the reaction Rh(CH3C(O)CHC(CH2)O)(acac)* → Rh(acac)* + CH3C(O)CHC(CH2)O* on Rh(100), acac: acetylacetonate / optB88-vdW//rev-vdW-DF2 (remark: the same calculation in rev-vdW-DF2 missed its lab check; DFT didn't follow the whole path) / activation barrier from the adsorbed reactant: 1.31 eV
reaction SiHC(CH3)(NCH3)2* → Me-amd* + SiH* on Ni/Si-terminated NiSi(010) (axes b < a < c), Me-amd: N,N'-dimethylacetamidinate / r2SCAN+rVV10//rev-vdW-DF2 (remark: the same calculation in rev-vdW-DF2 missed its lab check) / activation barrier from the adsorbed reactant: 0.39 eV
splitting of AlH3(N(CH3)3)* into AlH3* and N(CH3)3* on the Ru(0001) surface precovered with 5.9 Cl per nm², 1.02 nm² cell / rev-vdW-DF2 (remark: this method missed its lab check on clean surfaces' barriers; the barrier may be too high, as the path starts above the reactants' lowest state) / activation barrier from the adsorbed reactant: 1.65 eV / energy of the transition state relative to the gas-phase reactant: -1.83 eV / energy of the transition state less that on the clean surface, both relative to the gas: 0.96 eV
the reaction Si3H8* → SiH3SiHSiH3* + H* on Ni-terminated δ-Ni2Si(100) (axes b < a < c) precovered with 2.9 CH2CHCH2 per nm², 1.05 nm² cell / r2SCAN+rVV10//rev-vdW-DF2 (remark: the same calculation in rev-vdW-DF2 missed its lab check on clean surfaces' barriers; the layer rearranges into a higher form than its reference, and a lower one may exist; an adsorbate has partly split; it may split as it lands) / activation barrier from the adsorbed reactant: 0.19 eV
SiHCl2–H bond-breaking step SiH2Cl2* → SiHCl2* + H* on Si-terminated CoSi2(111) with 0.7 iPr-dad nm⁻² preadsorbed, 1.49 nm² cell, iPr-dad: 1,4-diisopropyl-1,4-diazabutadiene / RPBE//rev-vdW-DF2 (remark: the saddle is mainly another motion than the bond's breaking; the reactant is unbound in this method, so this means little) / activation barrier from the adsorbed reactant: 0.46 eV
reaction Ti(N(CH3)2)2Cl2* → Ti(N(CH3)2)2Cl* + Cl* on Al-terminated Al3Ti(110) precovered with 7.1 CH3 per nm², 1.4 nm² cell / rev-vdW-DF2 (remark: this method missed its lab check on clean surfaces' barriers; an adsorbed state may be short-lived; the layer has a lower arrangement that the search missed; the layer rearranges into a higher form than its reference, and a lower one may exist; the search may have missed a lower arrangement of the layer; the layer is metastable; only an estimate, as no saddle converged) / activation barrier from the adsorbed reactant: 0.71 eV
reaction Al(C2H5)3* → Al(C2H5)2* + C2H5* on Al-terminated RuAl(100) precovered with 1.9 chd per nm², 1.61 nm² cell, chd: 1,3-cyclohexadiene / r2SCAN+rVV10//rev-vdW-DF2 (remark: the same calculation in rev-vdW-DF2 missed its lab check on clean surfaces' barriers; the barrier may be too high, as the path starts above the reactants' lowest state) / activation barrier from the adsorbed reactant: 1.37 eV / energy of the transition state relative to the gas-phase reactant: -0.57 eV
reaction SiH3CH3* → CH3* + SiH3* on Si-terminated tetragonal MoSi2(112) precovered with 3.6 (Cp) per nm², 1.65 nm² cell / r2SCAN+rVV10//rev-vdW-DF2 (remark: the same calculation in rev-vdW-DF2 missed its lab check on clean surfaces' barriers; the barrier may be too high, as the path starts above the reactants' lowest state; the layer rearranges into a higher form than its reference, and a lower one may exist; the search may have missed a lower arrangement of the layer) / activation barrier from the adsorbed reactant: 2.61 eV / energy of the transition state relative to the gas-phase reactant: 2.30 eV
decomposition of surface-bound SiH2I2 to surface-bound SiH2I and I on Si-terminated MnP-type RhSi(011) (b < a < c) bearing a Cl precoverage of 8.8 per nm², 1.58 nm² cell / rev-vdW-DF2 (remark: this method missed its lab check on clean surfaces' barriers; a lower path may have been missed) / activation barrier from the adsorbed reactant: 0.91 eV / reverse activation barrier from the separately adsorbed products: 1.86 eV
dissociation of adsorbed CH3CH2OH to adsorbed CH2CH2OH and H on Ir(111) with 3.1 preadsorbed acetylacetonate ligands per nm², 1.61 nm² cell, acac: acetylacetonate / optB88-vdW//rev-vdW-DF2 (remark: the same calculation in rev-vdW-DF2 missed its lab check on clean surfaces' barriers; the layer has a lower arrangement that the search missed; the layer rearranges into a higher form than its reference, and a lower one may exist; the search may have missed a lower arrangement of the layer) / activation barrier from the adsorbed reactant: 1.19 eV / energy of the transition state relative to the gas-phase reactant: 0.72 eV
reaction Mo(PhEt)2* → Mo(cyclo[C(CHCH3)CHCHCHCHCH])(PhEt)* + H* on Mo(110) precovered with 4.6 H per nm², 1.75 nm² cell, PhEt: ethylbenzene / RPBE//rev-vdW-DF2 (remark: the reactant is unbound in this method, so this means little) / activation barrier from the adsorbed reactant: 0.49 eV
reaction Hf(MeCp)2* → Hf(MeCp)* + (MeCp)* on Si-terminated HfSi(210) (axes b < c < a) / rev-vdW-DF2 (remark: this method missed its lab check) / activation barrier from the adsorbed reactant: 0.79 eV